DFT results

Q: What does DD-r2SCANH with spin-orbit coupling give for cubic CsCaCl3?
A: The DD-r²SCANH Eg(min. direct) − Eg(fundamental) is 0.18 eV.

Task: estimate the DD-r2SCANH with spin-orbit coupling result for orthorhombic perovskite CaHfO3.
Answer: DD-r²SCANH Eg(min. direct) − Eg(fundamental) 0.00 eV

Q: What does DD-r2SCANH give for Si(HPO3)2 (P-3)?
A: The DD-r²SCANH Eg(min. direct) − Eg(fundamental) is 0.19 eV.

Q: What does DD-r2SCANH give for orthorhombic LiSiBO4 (C222_1)?
A: The DD-r²SCANH Eg(min. direct) − Eg(fundamental) is 0.17 eV.

Task: estimate the DD-r2SCANH with spin-orbit coupling result for beta-ZnMoO4.
Answer: DD-r²SCANH Eg(min. direct) − Eg(fundamental) 0.02 eV

Q: What does DD-r2SCANH give for trigonal Mg7O6(OH)2 (P-3m1)?
A: The DD-r²SCANH Eg(min. direct) − Eg(fundamental) is 0.00 eV.

Task: estimate the DD-r2SCANH result for orthorhombic LiSi2N3 (Cmc2_1).
Answer: DD-r²SCANH Eg(min. direct) − Eg(fundamental) 0.50 eV

Q: What does DD-r2SCANH with spin-orbit coupling give for cubic Rb3TlCl4 (Im-3m)?
A: The DD-r²SCANH Eg(min. direct) − Eg(fundamental) is 0.00 eV.

Task: estimate the DD-r2SCANH with spin-orbit coupling result for orthorhombic LiSrBr2Cl (Pnma).
Answer: DD-r²SCANH Eg(min. direct) − Eg(fundamental) 0.00 eV

Q: What does DD-r2SCANH give for beta-Mg2P2O7 (C2/m)?
A: The DD-r²SCANH Eg(min. direct) − Eg(fundamental) is 0.27 eV.

Task: estimate the DD-r2SCANH with spin-orbit coupling result for hexagonal BaSnSi3O9 (P-6c2).
Answer: DD-r²SCANH Eg(min. direct) − Eg(fundamental) 0.23 eV

Task: estimate the DD-r2SCANH with spin-orbit coupling result for ThNI (P4/nmm).
Answer: DD-r²SCANH Eg(min. direct) − Eg(fundamental) 0.00 eV

Q: What does DD-r2SCANH with spin-orbit coupling give for rhombohedral ZnGa2ZrN4 (R3m)?
A: The DD-r²SCANH Eg(min. direct) − Eg(fundamental) is 0.21 eV.

Task: estimate the DD-r2SCANH with spin-orbit coupling result for orthorhombic InO(OH) (Pmn2_1).
Answer: DD-r²SCANH Eg(min. direct) − Eg(fundamental) 0.00 eV

Task: estimate the DD-r2SCANH with spin-orbit coupling result for xenotime YPO4 (I4_1/amd).
Answer: DD-r²SCANH Eg(min. direct) − Eg(fundamental) 0.16 eV

Q: What does DD-r2SCANH give for monoclinic SiS2 (C2)?
A: The DD-r²SCANH Eg(min. direct) − Eg(fundamental) is 0.00 eV.

Task: estimate the DD-r2SCANH with spin-orbit coupling result for monoclinic K6CuAsO2 (C2/m).
Answer: DD-r²SCANH Eg(min. direct) − Eg(fundamental) 0.06 eV

Q: What does DD-r2SCANH with spin-orbit coupling give for ilmenite TiSnO3?
A: The DD-r²SCANH Eg(min. direct) − Eg(fundamental) is 0.39 eV.

Task: estimate the DD-r2SCANH with spin-orbit coupling result for low-temperature monoclinic BiPO4.
Answer: DD-r²SCANH Eg(min. direct) − Eg(fundamental) 0.08 eV

Q: What does DD-r2SCANH give for rhombohedral MgNiF6 (R-3)?
A: The DD-r²SCANH Eg(min. direct) − Eg(fundamental) is 0.04 eV.

Task: estimate the DD-r2SCANH with spin-orbit coupling result for rhombohedral SrIF (R-3m).
Answer: DD-r²SCANH Eg(min. direct) − Eg(fundamental) 0.02 eV

Q: What does DD-r2SCANH with spin-orbit coupling give for triclinic Na2SbF5 (P1)?
A: The DD-r²SCANH Eg(min. direct) − Eg(fundamental) is 0.61 eV.

Task: estimate the DD-r2SCANH with spin-orbit coupling result for orthorhombic Li7Sr2CuN4 (Imm2).
Answer: DD-r²SCANH Eg(min. direct) − Eg(fundamental) 0.13 eV

Task: estimate the DD-r2SCANH with spin-orbit coupling result for cubic CaIn2O4 (Fd-3m).
Answer: DD-r²SCANH Eg(min. direct) − Eg(fundamental) 0.00 eV